{"compound": "cubic perovskite BaMoO₃(100) surface", "space_group": "Pm3̄m, #221", "method": "RPBE", "RPBE molecular adsorption energy of N₂ [eV]": -0.65}
{"compound": "barium iridium oxide (Ba₂IrO₅)", "space_group": "Pnma, #62", "method": "r2SCAN", "density [g/cc]": 7.53, "decomposition energy (negative if stable) [meV/atom]": -19, "cohesive energy per atom [eV/atom]": 5.24}
{"compound": "barium calcium antimonide (BaCaSb₃)", "space_group": "Pnna, #52", "system": "(301) facet", "method": "r2SCAN+rVV10", "work function [eV]": 3.60}
{"compound": "HfGeSe(001) surface", "space_group": "P4/nmm, #129", "method": "r2SCAN", "E_surf [J/m^2]": 0.27}
{"compound": "Gd3YO6", "space_group": "Ia-3", "system": "(111) surface", "method": "r2SCAN+rVV10", "E_surf [J/m^2]": 1.17}
{"compound": "tri-alpha-PbO2-type ZnTa₂O₆", "method": "the study of doping limits (r2SCAN, against HSE06's band edges)", "Fermi-level limit for hole doping, measured upward from the top of the valence band [eV]": 2.06, "n-type Fermi-level pinning position below the conduction band edge [eV]": 0.81}
{"compound": "BaTeO₃", "space_group": "P2₁/m, #11", "method": "HSE06", "magnetic moment [μB/atom]": 0.00}
{"compound": "copper zirconium sulfide (Cu₄ZrS₄)", "space_group": "I4̄2m, #121", "method": "HSE06", "calculated band gap [eV]": 2.81}
{"compound": "ordered AgGaTe₀.₁₂₅Se₀.₈₇₅S(21̄0) surface", "space_group": "P1, #1", "method": "r2SCAN", "E_surf [J/m^2]": 0.39}
{"compound": "SrIr2B2", "space_group": "Fddd", "system": "(101) surface", "method": "r2SCAN", "work function [eV]": 3.97}
{"compound": "Bi2GeS4", "space_group": "R-3m", "method": "G0W0 from r2SCAN", "calculated G0W0 band gap [eV]": 1.12}
{"compound": "Ga4SnO8", "space_group": "C2/m", "method": "r2SCAN+rVV10", "CB to CB+1 separation ΔE at the CBM k-point [eV]": 3.09, "smallest energy separation to the next band among states near the valence band maximum [eV]": 0.15, "lowest hole effective mass in any crystal direction [m0]": 2.51, "maximum eigenvalue of the hole effective-mass tensor [m0]": 13.06, "magnitude of the exchange splitting of the valence band edge [eV]": 0.00, "VB1–VB2 splitting at the VBM [eV]": 0.54}
{"compound": "InAsTe₃(101) surface", "space_group": "P2₁/c, #14", "method": "r2SCAN", "E_surf [J/m^2]": 0.10}
{"compound": "thallium cerium sulfide (Tl₅CeS₄)", "space_group": "C2/m, #12", "method": "r2SCAN", "bulk modulus [GPa]": 19}
{"compound": "cesium yttrium selenide (CsYSe₄)", "space_group": "P4/nbm, #125", "method": "r2SCAN", "density [g/cc]": 4.99, "decomposition energy (negative if stable) [meV/atom]": 5, "cohesive energy per atom [eV/atom]": 3.85}
{"compound": "olivine-type LiScSiO₄", "method": "HSE06", "magnetic moment [μB/atom]": 0.00}